{"formula": "Ca4PtGa", "sg": "C2/c", "xc": "r²SCAN", "magnetization M [μB/atom]": 0.04}
{"formula": "BaYb₂Mo₄O₁₆", "sg": "C2/c, No. 15", "xc": "r²SCAN", "magnetization M [μB/atom]": 0.09}